[r2SCAN ΔSCF on r2SCAN+rVV10 geometries] bare Ru(0001), In atom (in C2H6In; bonded to 2 C, and to 3 Ru of the surface) of the adsorbed product of the step InMe3 → InMe2* + Me*, coverage 0.99 per nm² (remark: its lab check passed, but had no case like this; its calibration, in a metal, may not carry over; the product may have lower forms): In 3d5/2 core-level binding energy (CLBE, Fermi-level reference, aligned to one measured peak) = 443.42 eV
[PBEsol ΔSCF on r2SCAN+rVV10 geometries] bare (111)-oriented iridium surface, In atom (in CH3In; bonded to C, and to 3 Ir of the surface) of reacted InMe3 (split into CH3In (on Ir) and 2 × CH3 (on Ir)), adsorbed at an areal density of 0.98/nm² (remark: its lab check passed, but had no case like this; its calibration, in a metal, may not carry over; other products may be lower): In 3d5/2 core-level binding energy (CLBE, Fermi-level reference, aligned to one measured peak) = 443.82 eV
[HSE06 ΔSCF on r2SCAN+rVV10 geometries] β-Si3N4(0001) surface with 6.0 NH2 and 6.0 NH groups per nm², In atom (bonded to 3 C, and to N of the surface) of intact adsorbed InMe3, adsorbed at an areal density of 0.67/nm² (remark: its lab check passed, but had no case like this; its calibration, in a metal, may not carry over): In 3d5/2 core-level binding energy (CLBE, from the surface's pre-adsorption vacuum level, aligned to one measured peak) = 447.65 eV
[PBEsol ΔSCF on r2SCAN+rVV10 geometries] bare a-InGaZnO4, surface In atom (bonded to 4 O; 4.2 Å below the adsorbate-free surface's top heavy atom) beside reacted F2 (split into F (on Ga and Zn) and F (on Zn)), adsorbed at an areal density of 0.86/nm² (remark: its lab check passed, but had no case like this; one small patch, and a learned potential made the glass; its calibration, in a metal, may not carry over; other products may be lower): In 3d5/2 core-level binding energy (CLBE, from the surface's pre-adsorption vacuum level, aligned to one measured peak) = 450.42 eV
[r2SCAN ΔSCF on r2SCAN+rVV10 geometries] bare In0.5Ga0.5As (110) substrate (remark: its lab check passed, but had no case like this; the alloy is an ordered stand-in; its calibration, in a metal, may not carry over): In 3d5/2 binding energy (interior line, about 4 Å deep, referenced to the vacuum level, calibrated to one measured line) = 449.01 eV, Ga 2p3/2 binding energy (interior line, about 4 Å deep, referenced to the vacuum level, calibrated to one measured line) = 1121.79 eV, As 3d5/2 binding energy (interior line, about 4 Å deep, referenced to the vacuum level, calibrated to one measured line) = 45.48 eV
[r2SCAN ΔSCF on r2SCAN+rVV10 geometries] bare RuAl (110) substrate, In atom (in ClIn; bonded to Cl, and to 2 Ru of the surface) of reacted InCl3 (split into ClIn (on Ru) and 2 × Cl (on Al and Ru)), adsorbed at an areal density of 1.00/nm² (remark: its lab check passed, but had no case like this; its calibration, in a metal, may not carry over; other products may be lower): In 3d5/2 core-level binding energy (CLBE, Fermi-level reference, aligned to one measured peak) = 443.80 eV
[PBEsol ΔSCF on r2SCAN+rVV10 geometries] fluorinated bixbyite In2O3(111) slab with 3.4 bridge-site F atoms per nm² of surface, surface In atom (bonded to 4 O and 2 F; 1.2 Å below the surface's top heavy atom; one of 3 alike) (remark: its lab check passed, but had no case like this; its calibration, in a metal, may not carry over): In 3d5/2 BE (vs. E_vac, one-point calibration to experiment) = 450.23 eV
[r2SCAN ΔSCF on r2SCAN+rVV10 geometries] amorphous SiO2 with 4.1 OH groups/nm², In atom (bonded to 3 Cl, and to O of the surface) of intact adsorbed InCl3, adsorbed at an areal density of 0.69/nm² (remark: its lab check passed, but had no case like this; one small patch, and a learned potential made the glass; the surface is metastable, as it has a lower form; its calibration, in a metal, may not carry over): In 3d5/2 core-level binding energy (CLBE, from the surface's pre-adsorption vacuum level, aligned to one measured peak) = 451.75 eV
[r2SCAN ΔSCF on r2SCAN+rVV10 geometries] pristine (010) facet of Pnma NiSi (smallest lattice constant b), In atom (in CH3In; bonded to C, and to 2 Ni and 2 Si of the surface) of reacted InMe3 (split into CH3In (on Ni and Si) and 2 × CH3 (on Si)), adsorbed at an areal density of 0.89/nm² (remark: its lab check passed, but had no case like this; the thin slab distorts; the surface is metastable, as it has a lower form; its calibration, in a metal, may not carry over; other products may be lower): In 3d5/2 core-level binding energy (CLBE, Fermi-level reference, aligned to one measured peak) = 443.83 eV
[HSE06 ΔSCF on r2SCAN+rVV10 geometries] InP(100)-(2×2), ending in P dimers with one H each (remark: its lab check passed, but had no case like this; its calibration, in a metal, may not carry over): In 3d5/2 binding energy (interior line, about 6 Å deep, referenced to the vacuum level, calibrated to one measured line) = 448.94 eV
[r2SCAN ΔSCF on r2SCAN+rVV10 geometries] amorphous Al2O3 with 7.2 OH groups/nm², In atom (in C2H6In; bonded to 2 C, and to 2 O of the surface) of reacted InMe3 (split into C2H6In (on O) and CH3 (on Al)), adsorbed at an areal density of 0.90/nm² (remark: its lab check passed, but had no case like this; one small patch, and a learned potential made the glass; the surface is metastable, as it has a lower form; its calibration, in a metal, may not carry over; other products may be lower): In 3d5/2 core-level binding energy (CLBE, from the surface's pre-adsorption vacuum level, aligned to one measured peak) = 449.77 eV
[r2SCAN ΔSCF on r2SCAN+rVV10 geometries] amorphous HfO2 with 6.7 OH per nm², In atom (bonded to 3 C, and to O of the surface) of intact adsorbed InMe3, coverage 0.84 per nm² (remark: its lab check passed, but had no case like this; one small patch, and a learned potential made the glass; its calibration, in a metal, may not carry over): In 3d5/2 core-level binding energy (CLBE, from the surface's pre-adsorption vacuum level, aligned to one measured peak) = 447.96 eV
[RPBE ΔSCF on r2SCAN+rVV10 geometries] bare (111)-oriented copper surface, In atom (bonded to 3 C, and to 3 Cu of the surface) of intact adsorbed InMe3, adsorbed at an areal density of 1.14/nm² (remark: its lab check passed, but had no case like this; its calibration, in a metal, may not carry over; at best metastable, as a reacted form is lower): In 3d5/2 core-level binding energy (CLBE, Fermi-level reference, aligned to one measured peak) = 443.09 eV
[HSE06 ΔSCF on r2SCAN+rVV10 geometries] ZnO(0001) (wurtzite, hydroxylated, 5.6 bridging OH/nm²), In atom (in CH4InO; bonded to O and C, and to 2 O of the surface) of the adsorbed product of the step O-InMe2* + H2O → O-InMe(OH)* + CH4 (earlier: InMe3 binds at O-H and loses Me as CH4), adsorbed at an areal density of 0.92/nm² (remark: its lab check passed, but had no case like this; the slab has an unscreened polarization field; the slab's own field lowers the top's lines by roughly 0.2 eV against the substrate's; its calibration, in a metal, may not carry over; the product may have lower forms): In 3d5/2 core-level binding energy (CLBE, from the surface's pre-adsorption vacuum level, aligned to one measured peak) = 447.88 eV
[PBEsol ΔSCF on r2SCAN+rVV10 geometries] (OH + H)/Si0.5Ge0.5(100) (Si–OH and Ge–H on each dimer, alternate sides of the row), In atom (in C2H6In; bonded to 2 C, and to O and Ge of the surface) of reacted InMe3 (split into C2H6In (on Ge and O) and CH3 (on Si)), adsorbed at an areal density of 0.82/nm² (remark: its lab check passed, but had no case like this; one random arrangement of the alloy; its calibration, in a metal, may not carry over; other products may be lower): In 3d5/2 core-level binding energy (CLBE, from the surface's pre-adsorption vacuum level, aligned to one measured peak) = 448.75 eV
[HSE06 ΔSCF on r2SCAN+rVV10 geometries] unpassivated silicon (100) in the p(2×2) tilted-dimer structure, In atom (bonded to 3 C, and to Si of the surface) of intact adsorbed InMe3, adsorbed at an areal density of 0.85/nm² (remark: its lab check passed, but had no case like this; its calibration, in a metal, may not carry over; at best metastable, as a reacted form is lower): In 3d5/2 core-level binding energy (CLBE, from the surface's pre-adsorption vacuum level, aligned to one measured peak) = 447.66 eV
[r2SCAN ΔSCF on r2SCAN+rVV10 geometries] bare InAs (110) substrate (remark: its calibration, in a metal, may not carry over): In 3d5/2 binding energy (interior line, about 5 Å deep, referenced to the vacuum level, calibrated to one measured line) = 449.02 eV, As 3d5/2 binding energy (interior line, about 5 Å deep, referenced to the vacuum level, calibrated to one measured line) = 45.34 eV
[RPBE ΔSCF on r2SCAN+rVV10 geometries] gaseous (bis(trimethylsilyl)amido)diethylindium (InEt2(hmds)), In atom (bonded to N and 2 C), isolated gas-phase molecule (remark: its lab check passed, but lacked some of these elements; its calibration, in a metal, may not carry over): In 3d5/2 BE (vs. E_vac, one-point calibration to experiment) = 450.14 eV
[PBEsol ΔSCF on r2SCAN+rVV10 geometries] bare (110)-oriented molybdenum surface, In atom (bonded to 3 C, and to 3 Mo of the surface) of intact adsorbed InMe3, adsorbed at an areal density of 0.89/nm² (remark: its lab check passed, but had no case like this; partly dissociated, with a bond stretched by over 18%; its calibration, in a metal, may not carry over; at best metastable, as a reacted form is lower): In 3d5/2 core-level binding energy (CLBE, Fermi-level reference, aligned to one measured peak) = 443.54 eV
[r2SCAN ΔSCF on r2SCAN+rVV10 geometries] bare C54-TiSi2(001), In atom (bonded to 3 C, and to 2 Si of the surface) of intact adsorbed InMe3, coverage 0.64 per nm² (remark: its lab check passed, but had no case like this; the thin slab distorts; the surface is metastable, as it has a lower form; its calibration, in a metal, may not carry over; at best metastable, as a reacted form is lower): In 3d5/2 core-level binding energy (CLBE, Fermi-level reference, aligned to one measured peak) = 443.83 eV
[r2SCAN ΔSCF on r2SCAN+rVV10 geometries] structurally distorted (100)-oriented cubic TaN with a bare surface, In atom (in CH3In; bonded to C, and to Ta of the surface) of reacted InMe3 (split into CH3In (on Ta) and 2 × CH3 (on Ta)), adsorbed at an areal density of 0.65/nm² (remark: its lab check passed, but had no case like this; the thin slab distorts; the surface is metastable, as it has a lower form; the slab is probably too thin, so it may be 0.4 eV off; its calibration, in a metal, may not carry over; other products may be lower): In 3d5/2 core-level binding energy (CLBE, Fermi-level reference, aligned to one measured peak) = 445.14 eV
[r2SCAN ΔSCF on r2SCAN+rVV10 geometries] unpassivated germanium (100) in the p(2×2) tilted-dimer structure, In atom (in C2H6In; bonded to 2 C, and to Ge of the surface) of reacted InMe3 (split into C2H6In (on Ge) and CH3 (on Ge)), adsorbed at an areal density of 0.78/nm² (remark: its lab check passed, but had no case like this; its calibration, in a metal, may not carry over; other products may be lower): In 3d5/2 core-level binding energy (CLBE, from the surface's pre-adsorption vacuum level, aligned to one measured peak) = 449.27 eV